Simulation summary

Cu$_{7}$LaO$_{12}$ (Im$\bar{3}$), $\mathrm{La_{Cu}}^{0}$ (6-fold site), 40-atom simulation cell; PBEsol; electronic density of states near the Fermi level (within about 0.4 eV) 0.354 states/eV per atom